DFT results

[r2SCAN] Ta4Nb3W (P4/mmm), +1.6% uniaxial strain along [100]: lattice parameter c = 13.12 Å, density ρ = 13.83 g cm⁻³, mean distance to the closest neighbouring atom = 2.836 Å, d_min(W–first shell) = 2.810 Å, longest center-to-vertex distance in the W coordination polyhedron = 2.810 Å, average lateral strain = -0.579 %
[r2SCAN] orthorhombic Ba3Ge2Si2 (Immm, No. 71), at 3 GPa: cell length a = 4.090 Å, cell length b = 4.993 Å, lattice parameter c = 18.88 Å, density ρ = 5.285 g cm⁻³, mean distance to the closest neighbouring atom = 2.831 Å, d_min(Si–first shell) = 2.379 Å
[BEEF-vdW] rhombohedral Ga2Au2Ni3 (R-3m, No. 166): density of electronic states g(E) within roughly 0.2 eV on either side of the Fermi level = 0.568 states/eV per atom
[SevenNet-l3i5 (machine-learned potential)] monoclinic Cu3YLa2O6 (C2/m, No. 12), ε_biax = +3% in the (001) plane: ΔE vs. the undeformed cell = 9.714 meV per atom, average in-plane normal stress (+ tensile, − compressive) = 3.055 GPa
[WC] tetragonal Pt2NbLi (P4/mmm, No. 123) (remark: doubtful): mean Fermi speed = 5.547 10⁵ m/s
[rVV10] monoclinic Pt3TiS8 (C2/m, No. 12): computed VBM–CBM gap = 0.3 eV
[MS1] La3Cu2 (I4/mmm): computed VBM–CBM gap = 0.0 eV
[PBEsol] trigonal W4Cr5 (P-3m1, No. 164): atomic volume = 13 Å3/atom
[PBEsol+DMFT] cubic manganese disulfide (Fd-3m, No. 227), with the lattice vectors of TiS2: largest lasting magnetic moment of any d shell in the paramagnetic regime = 3.054 Bohr magnetons, largest instantaneous d-shell moment m_inst = 3.301 Bohr magnetons
[EAM (force field)] Pt5Cu7 (Cmmm), on the lattice of Ni5Cu7: Voigt–Reuss–Hill shear modulus = 66.54 GPa, E_VRH = 183.8 GPa, νH = 0.381, polycrystalline longitudinal elastic wave velocity vl = 4.485 km/s, polycrystalline transverse sound velocity = 1.967 km/s, Debye characteristic temperature from elastic data = 293.6 K
[r2SCAN+rVV10] AgInSnTe4 (I-4) (remark: doubtful: it includes the strain energy of another functional's geometry): heat of formation = -0.3 eV/atom
[LDA] V2O5 (P-1) (remark: doubtful): directionally averaged hole effective mass (harmonic mean) = 2.859 m_0
[HSE06] NaInPH (P63mc): heat of formation = -0.3 eV/atom
[PBEsol] trigonal Mn4NbTi (P-3m1, No. 164): atomic volume = 12 Å3/atom
[vdW-DF-cx] zincblende magnesium sulfide (remark: doubtful: it includes the strain energy of another functional's geometry): heat of formation = -1.5 eV/atom [observed: MgS (Fm-3m): formation enthalpy -1.793 eV/atom (298.15 K)]
[r2SCAN] rhombohedral Al5N3As2 (R3m, No. 160): density of electronic states g(E) within roughly 0.2 eV on either side of the Fermi level = 0.151 states/eV per atom
[SevenNet-l3i5 (machine-learned potential)] hexagonal Ni7Pt (P-6m2, No. 187), ε_biax = -1.2% in the (0001) plane: ΔE vs. the undeformed cell = 3.865 meV per atom, average in-plane normal stress (+ tensile, − compressive) = -4.681 GPa
[PBEsol] orthorhombic Zr3HfO8 (C222, No. 21): conduction-band effective mass = 0.61 m_0
[PBEsol+DMFT] CoFe2Si (Fm-3m): largest lasting magnetic moment of any d shell in the paramagnetic regime = 0.992 Bohr magnetons, largest instantaneous d-shell moment m_inst = 1.869 Bohr magnetons, QP mass enhancement = 2.540
[LDA] Ga4AlBAs6 (P3m1): heat of formation = -0.2 eV/atom
[PBEsol] orthorhombic Ru5Ge (Cmmm, No. 65), [001]–[100] shear strain: +4.5%: density of electronic states g(E) within roughly 0.2 eV on either side of the Fermi level = 1.084 states/eV per atom, ΔE vs. the undeformed cell = 17.42 meV per atom, shear stress τ = 9.026 GPa
[r2SCAN] hexagonal Cu3Fe2Ge (P6_3/mmc, No. 194): total magnetic moment per atom = 0.9 Bohr magnetons per atom
[PBEsol+SOC] tetragonal Ga5CoLu (P4/mmm, No. 123): density of electronic states g(E) within roughly 0.2 eV on either side of the Fermi level = 0.272 states/eV per atom
[HSE06] tetragonal Gd3Se2F4 (I4/mmm, No. 139), with the lattice vectors of Gd3S2F4: computed VBM–CBM gap = 0.0 eV